Simulation summary

| Compound | Symmetry | Case | Method | Remark | Result |
|---|---|---|---|---|---|
| adsorbate-free β-Si3N4(0001) | - | surface N atom (bonded to 3 Si; 1.7 Å below the surface's top heavy atom; N-Si 1.70 to 1.75 Å; one of 9 alike) | r2SCAN on r2SCAN+rVV10 geometries | the surface is metastable, as it has a lower form | ground-state partial charge on N from Bader analysis -2.31 e; Bader charge on N in the core-hole state, including the charge of the hole -1.74 e |
| wurtzite AlN | P63mc | B on Al's site next to a vacancy of N, charge -1, atom: N with 1 B at 1.55 Å and 3 Al at 1.90 to 1.94 Å, 1.5 Å from the defect | r2SCAN meta-GGA | - | ground-state q_Bader(N) -2.37 e; shift in the QTAIM atomic charge of N from its value in the defect-free crystal 0.03 e |
| α-cristobalite SiO2(101) with 4.9 single silanols per nm² | - | N atom (in C4H12NO3Si; bonded to 2 C and Si; accepting an H bond from O) of the adsorbed product of the step O-SiMe2(NMe2)* + O3 → O-SiMe(NMe2)(CH2-OOOH)* (earlier: SiMe2(NMe2)2 binds at O-H and loses NMe2 as HNMe2), coverage 0.61 per nm² | r2SCAN on r2SCAN+rVV10 geometries | the product may have lower forms | ground-state partial charge on N from Bader analysis -1.52 e; Bader charge on N in the core-hole state, including the charge of the hole -1.32 e; screening electrons gained by the adsorbate with the core hole (Bader count, which overstates charge transfer) 0.12 |